DFT results

| crystal | space group | case | functional | remark | result |
|---|---|---|---|---|---|
| clean Si(001)-2×1 with a single Sb atom at the nearest non-bonded equivalent surface site | - | reaction PH3(g) → PH2* + H* (dissociative adsorption) at the two atoms of one dimer (bare Si and bare Si), A = 2.36 nm² per surface cell | rev-vdW-DF2//r2SCAN+rVV10 | not checked against measurements | reaction energy from separated reactants to product -2.19 eV |
| amorphous hydrogenated silicon nitride (SiN:H) with 20 atomic percent hydrogen (simulation cell Si44N62H26) | - | reaction Si-H + H2O → Si-OH + H2 of one molecule with one Si-H bond, one representative site, reacting bond 1.48 Å, attacked Si coordinated by H (1.48 Å) and 3 N (1.74, 1.75, 1.78 Å), leaving H by 1 Si | PBE0-D3(BJ) on r2SCAN+rVV10 geometries | the same calculation in r2SCAN+rVV10 missed its lab check on reaction energies; the glass is a bond-switching model | energy of reaction (referenced to the free gas and pristine glass, with the byproduct desorbed to the gas phase, negative when favorable) -1.01 eV |
| RP-structured Ba3Ti2O7 | - | stress-free, space group Fmm2, the ideal Ruddlesden-Popper cell's axes a ≤ b | r2SCAN+rVV10 | not checked against measurements | average bond angle at the anions bridging octahedra 175.1 deg; max(abs(α − 90°), abs(β − 90°), abs(γ − 90°)) 0.1 deg |
| the gas-phase dissociative electron attachment e⁻ + GaClBr → GaCl + Br⁻ | - | - | PBE0-D3(BJ)//ωB97X-D3(BJ) | not checked against measurements | thermochemical threshold Eth(0 K) -1.65 eV |
| second intermediate in the aqueous cleavage of the Si-O bond of Si(OPO(OH)2)(OSiH3)2-OSiH3 (a cluster model of SiO2) by H3PO4 | - | 3 further explicit waters, etchant at 1 mol/L, associative path; at this point: adduct | B3LYP-D4/C-PCM | - | Si–O distance to the leaving group 1.651 Å |
| Ru(0001) (clean surface) | - | reaction Ti(NMe2)4 → Ti(NMe2)3* + NMe2* (Ti(NMe2)4 = tetrakis(dimethylamido)titanium) at a full inhibitor layer of acetic acid (bound by AcOH → C2H3O2* + ½ H2; 7.6 per nm²), less one molecule per cell,, supercell area 1.57 nm², p_gas = 10 Pa | transition-state theory on r2SCAN+rVV10 | not checked against measurements; a surface atom is drawn up, over an unknown barrier; from a constrained structure, not a true saddle; with estimated vibrations | log10 of the frequency factor for reaction of the adsorbed molecule in s⁻¹ at 250 °C 8.1; log10 of the forward rate constant from the adsorbed state (s⁻¹) at 250 °C -50.3 |
| gaseous AsH2(tBu) | - | name: (tert-butyl)arsine | ωB97M-V without VV10//ωB97X-D3(BJ) | - | permanent dipole moment (PDM) 1.03 D |
| AlSb | - | Cr_i defect | DD-RSH-CAM | a lower state may be missing; this method missed its lab check | upper limit of the stable charge-state range 1 e |
| CF2/Si(100)-p(2×2), clean surface with buckled dimers | - | coverage 0.85 × 10¹⁴ cm⁻², molecular state | CCSD(T)-corrected RPA+rSE//r2SCAN+rVV10 | not checked against measurements | E_ads (negative for stable adsorption) -2.43 eV |
| entrance-channel complex of the gas-phase Mo(CO)5 + H2O → MoH(OH)(CO)5 oxidative addition | - | in the singlet electronic state | r2SCAN-D4//ωB97X-D3(BJ) | not checked against measurements | H − H(separated reactants) at 298 K -80.5 kJ mol⁻¹ |
| the asymmetric 96° grain boundary (3 -2 5)/(-4 1 -5) in MnP-type NiSi | - | - | r2SCAN | a lower structure may exist | largest interstitial void radius (void center to nearest nucleus) 2.19 Å |
| amorphous multicomponent oxide with In, Ga and Zn cations in a mole ratio of 1:1:4 | - | O atom (of a hydroxyl; neighbours Ga at 1.91 Å (which has 4 O), Zn at 2.06 Å (3 O), Zn at 2.46 Å (5 O); H at 0.983 Å; 0.98 Å from the defect) at interstitial H (charge -1; as a hydroxyl; nearest metals Ga at 2.4 Å, Zn at 2.5 Å, Zn at 2.6 Å, Ga at 2.8 Å and Ga at 3.0 Å) | HSE06 on r2SCAN geometries | such values missed their lab check; a learned potential made the glass; it may ionize in a larger cell; metals trap two of the electrons, and in HSE06 such forms are almost never as stable as charge +1 | C_Q(¹⁷O) -5.47 MHz; quadrupole asymmetry parameter η 0.46 |
| clean Si(001)-(2×1) surface | - | reaction PH3(g) → PH2* + H* (dissociative adsorption; PH2 goes to the Si atom and H to the C atom) at the two atoms of one dimer (bare Si and bare C), A = 2.36 nm² per surface cell | r2SCAN+rVV10 | the adsorbed state is at another site | ZPE(TS) − ZPE(adsorbed state) -0.08 eV; zero-point correction to E_ads before reaction 0.09 eV |
| Co2B | I4/mcm | - | RPBE//rev-vdW-DF2 | not checked against measurements | harmonic formation free energy at 200 °C -0.242 eV/atom; harmonic formation free energy at 300 °C -0.244 eV/atom; harmonic formation free energy at 400 °C -0.247 eV/atom |
| gas-phase dissociative ionization e⁻ + AsHPh → AsPh⁺ + H + 2 e⁻ | - | - | ωB97M-V//ωB97X-D3(BJ) | not checked against measurements | thermochemical threshold Eth(0 K) 10.60 eV |
| WC | P-6m2 | free-standing 0.46 nm diameter [10-10] nanowire, 8 atoms per repeat, as W4C4 | r2SCAN | - | bond deficit of the ideal cut normalised to the bulk bond count (r_cut = 2.64 Å) 50 %; fraction of atoms with CN < CN_bulk in the ideal bulk-truncated structure 100 % |